Within DFT (r2SCAN), SrMg2(PO4)2 in P-3 is found to have a mean phonon frequency ⟨ω⟩ for Sr atoms of 120 cm-1, a mean phonon frequency ⟨ω⟩ for Mg atoms of 357 cm-1, a mean phonon frequency ⟨ω⟩ for P atoms of 649 cm-1 and a mean phonon frequency ⟨ω⟩ for O atoms of 503 cm-1.
Within r²SCAN+rVV10, orthorhombic Rb₂As₃ in Fmmm is found to have a mean phonon frequency ⟨ω⟩ for Rb atoms of 72 cm-1 and a mean phonon frequency ⟨ω⟩ for As atoms of 137 cm-1.
Within r²SCAN+rVV10, C4H3AgN2O in P21/c is found to have a mean phonon frequency ⟨ω⟩ for Ag atoms of 88 cm-1, a mean phonon frequency ⟨ω⟩ for C atoms of 885 cm-1, a mean phonon frequency ⟨ω⟩ for O atoms of 464 cm-1, a mean phonon frequency ⟨ω⟩ for N atoms of 707 cm-1 and a mean phonon frequency ⟨ω⟩ for H atoms of 1688 cm-1.
Within DFT (r2SCAN), orthorhombic TlSc₂F₇ in Cmmm is found to have a mean phonon frequency ⟨ω⟩ for Tl atoms of 46 cm-1, a mean phonon frequency ⟨ω⟩ for Sc atoms of 303 cm-1 and a mean phonon frequency ⟨ω⟩ for F atoms of 275 cm-1.
Within DFT (r2SCAN), monoclinic Sr₂YAg₅S₆ in C2/m is found to have a mean phonon frequency ⟨ω⟩ for Ag atoms of 78 cm-1, a mean phonon frequency ⟨ω⟩ for Sr atoms of 106 cm-1, a mean phonon frequency ⟨ω⟩ for Y atoms of 136 cm-1 and a mean phonon frequency ⟨ω⟩ for S atoms of 217 cm-1.
CrVO4-type indium phosphate in Cmcm was studied in DFT (r2SCAN), where its mean phonon frequency ⟨ω⟩ for In atoms equals 166 cm-1, its mean phonon frequency ⟨ω⟩ for P atoms equals 646 cm-1 and its mean phonon frequency ⟨ω⟩ for O atoms equals 520 cm-1.
Within r²SCAN+rVV10, orthorhombic ordered Mg₀.₅Cd₀.₅Se in Pmc2₁ is found to have a mean phonon frequency ⟨ω⟩ for Mg atoms of 249 cm-1, a mean phonon frequency ⟨ω⟩ for Cd atoms of 100 cm-1 and a mean phonon frequency ⟨ω⟩ for Se atoms of 141 cm-1.
Within DFT (r2SCAN), NiAs-type CuSn is found to have a mean phonon frequency ⟨ω⟩ for Cu atoms of 150 cm-1 and a mean phonon frequency ⟨ω⟩ for Sn atoms of 107 cm-1.
Within DFT (r2SCAN), cubic LiGaRh₄O₈ in F4̄3m is found to have a mean phonon frequency ⟨ω⟩ for Li atoms of 378 cm-1, a mean phonon frequency ⟨ω⟩ for Ga atoms of 233 cm-1, a mean phonon frequency ⟨ω⟩ for Rh atoms of 260 cm-1 and a mean phonon frequency ⟨ω⟩ for O atoms of 492 cm-1.
Within DFT (r2SCAN), orthorhombic BiCu₂O₂(PO₄) in Pnma is found to have a mean phonon frequency ⟨ω⟩ for Bi atoms of 104 cm-1, a mean phonon frequency ⟨ω⟩ for Cu atoms of 202 cm-1, a mean phonon frequency ⟨ω⟩ for P atoms of 624 cm-1 and a mean phonon frequency ⟨ω⟩ for O atoms of 470 cm-1.
tetragonal CuCoAlO₄ in P4₁22 was studied in r²SCAN+U, where its mean phonon frequency equals 404 cm-1, its Debye temperature Θ_D based on the mean phonon frequency ⟨ω⟩ equals 774 K, its max. phononic bandgap width equals 42 cm-1, its zero-point energy equals 75.0 meV per atom and its constant-volume specific heat capacity at 298 K equals 0.592 J g⁻¹ K⁻¹.
rhombohedral Ca₃PtO₆ in R3̄ was studied in DFT (r2SCAN), where its mean phonon frequency ⟨ω⟩ for Ca atoms equals 221 cm-1, its mean phonon frequency ⟨ω⟩ for Pt atoms equals 196 cm-1 and its mean phonon frequency ⟨ω⟩ for O atoms equals 399 cm-1.
tetragonal Al₂SiSe in I4̄2d was studied in DFT (r2SCAN), where its mean phonon frequency ⟨ω⟩ for Al atoms equals 270 cm-1, its mean phonon frequency ⟨ω⟩ for Si atoms equals 308 cm-1 and its mean phonon frequency ⟨ω⟩ for Se atoms equals 146 cm-1.
Within r²SCAN+U, tetragonal BaCrSi₄O₁₀ in P4/ncc is found to have a mean phonon frequency ⟨ω⟩ for Ba atoms of 94 cm-1, a mean phonon frequency ⟨ω⟩ for Cr atoms of 247 cm-1, a mean phonon frequency ⟨ω⟩ for Si atoms of 605 cm-1 and a mean phonon frequency ⟨ω⟩ for O atoms of 505 cm-1.
Within DFT (r2SCAN), orthorhombic rhodium tetrafluoride (RhF₄) in Fdd2 is found to have a mean phonon frequency ⟨ω⟩ for Rh atoms of 263 cm-1 and a mean phonon frequency ⟨ω⟩ for F atoms of 335 cm-1.
Within r²SCAN+rVV10, orthorhombic K₂PrCl₅ in Pnma is found to have a mean phonon frequency ⟨ω⟩ for K atoms of 113 cm-1, a mean phonon frequency ⟨ω⟩ for Pr atoms of 117 cm-1 and a mean phonon frequency ⟨ω⟩ for Cl atoms of 154 cm-1.
Within DFT (r2SCAN), monoclinic ordered Ge₀.₄₃₇₅Si₀.₅₆₂₅ in Pm is found to have a mean phonon frequency ⟨ω⟩ for Ge atoms of 192 cm-1 and a mean phonon frequency ⟨ω⟩ for Si atoms of 335 cm-1.
monoclinic Ca₃AsP in P2₁/c was studied in r²SCAN+rVV10, where its mean phonon frequency ⟨ω⟩ for Ca atoms equals 171 cm-1, its mean phonon frequency ⟨ω⟩ for As atoms equals 132 cm-1 and its mean phonon frequency ⟨ω⟩ for P atoms equals 220 cm-1.
tetragonal gallium monoxide (GaO) in P4₁2₁2 was studied in DFT (r2SCAN), where its mean phonon frequency ⟨ω⟩ for Ga atoms equals 225 cm-1 and its mean phonon frequency ⟨ω⟩ for O atoms equals 455 cm-1.
Within DFT (r2SCAN), trigonal InGaIrO₆ in P3̄1c is found to have a mean phonon frequency ⟨ω⟩ for In atoms of 154 cm-1, a mean phonon frequency ⟨ω⟩ for Ga atoms of 223 cm-1, a mean phonon frequency ⟨ω⟩ for Ir atoms of 207 cm-1 and a mean phonon frequency ⟨ω⟩ for O atoms of 469 cm-1.
Within r²SCAN+U, cubic V₂SiO₄ in Fd3̄m is found to have a mean phonon frequency ⟨ω⟩ for V atoms of 269 cm-1, a mean phonon frequency ⟨ω⟩ for Si atoms of 573 cm-1 and a mean phonon frequency ⟨ω⟩ for O atoms of 510 cm-1.
Within DFT (r2SCAN), PdAu15 in P-6m2 is found to have a mean phonon frequency ⟨ω⟩ for Pd atoms of 115 cm-1 and a mean phonon frequency ⟨ω⟩ for Au atoms of 84 cm-1.
Mn2TiS4 in C2/m was studied in DFT (r2SCAN), where its mean phonon frequency equals 203 cm-1, its Debye temperature Θ_D based on the mean phonon frequency ⟨ω⟩ equals 390 K, its max. phononic bandgap width equals 0 cm-1, its zero-point energy equals 37.8 meV per atom and its constant-volume specific heat capacity at 298 K equals 0.558 J g⁻¹ K⁻¹.
Within r²SCAN+U, rhombohedral Zn₂CoWO₆ in R3 is found to have a mean phonon frequency ⟨ω⟩ for Zn atoms of 170 cm-1, a mean phonon frequency ⟨ω⟩ for Co atoms of 202 cm-1, a mean phonon frequency ⟨ω⟩ for W atoms of 184 cm-1 and a mean phonon frequency ⟨ω⟩ for O atoms of 445 cm-1.
Within r²SCAN+U, monoclinic Ca₂TaMoO₆ in P2₁/c is found to have a mean phonon frequency ⟨ω⟩ for Ca atoms of 209 cm-1, a mean phonon frequency ⟨ω⟩ for Ta atoms of 182 cm-1, a mean phonon frequency ⟨ω⟩ for Mo atoms of 236 cm-1 and a mean phonon frequency ⟨ω⟩ for O atoms of 426 cm-1.
InSnSe in P-3m1 was studied in r²SCAN+rVV10, where its mean phonon frequency equals 122 cm-1, its Debye temperature Θ_D based on the mean phonon frequency ⟨ω⟩ equals 233 K, its max. phononic bandgap width equals 12 cm-1, its zero-point energy equals 22.6 meV per atom and its constant-volume specific heat capacity at 298 K equals 0.231 J g⁻¹ K⁻¹.
Within r²SCAN+rVV10, rhombohedral Nb₂CS₂ in R3̄m is found to have a mean phonon frequency ⟨ω⟩ for Nb atoms of 188 cm-1, a mean phonon frequency ⟨ω⟩ for C atoms of 563 cm-1 and a mean phonon frequency ⟨ω⟩ for S atoms of 289 cm-1.
orthorhombic rhodium silicide (RhSi) in Pnma was studied in DFT (r2SCAN), where its mean phonon frequency equals 250 cm-1, its Debye temperature Θ_D based on the mean phonon frequency ⟨ω⟩ equals 480 K, its max. phononic bandgap width equals 17 cm-1, its zero-point energy equals 46.5 meV per atom and its constant-volume specific heat capacity at 298 K equals 0.333 J g⁻¹ K⁻¹.
Within DFT (r2SCAN), monoclinic CsLiSO₃·2H₂O in Cm is found to have a mean phonon frequency ⟨ω⟩ for Cs atoms of 55 cm-1, a mean phonon frequency ⟨ω⟩ for Li atoms of 421 cm-1, a mean phonon frequency ⟨ω⟩ for H atoms of 1699 cm-1, a mean phonon frequency ⟨ω⟩ for S atoms of 501 cm-1 and a mean phonon frequency ⟨ω⟩ for O atoms of 400 cm-1.
Within r²SCAN+rVV10, orthorhombic Cu₂SnTe₃ in Imm2 is found to have a mean phonon frequency ⟨ω⟩ for Cu atoms of 128 cm-1, a mean phonon frequency ⟨ω⟩ for Sn atoms of 124 cm-1 and a mean phonon frequency ⟨ω⟩ for Te atoms of 113 cm-1.
tetragonal CrNb₂O₆ in P4₂/mnm was studied in r²SCAN+U, where its mean phonon frequency ⟨ω⟩ for Cr atoms equals 311 cm-1, its mean phonon frequency ⟨ω⟩ for Nb atoms equals 215 cm-1 and its mean phonon frequency ⟨ω⟩ for O atoms equals 431 cm-1.
Within r²SCAN+rVV10, BiSbSe3 in Pnma is found to have a mean phonon frequency ⟨ω⟩ for Bi atoms of 75 cm-1, a mean phonon frequency ⟨ω⟩ for Sb atoms of 98 cm-1 and a mean phonon frequency ⟨ω⟩ for Se atoms of 123 cm-1.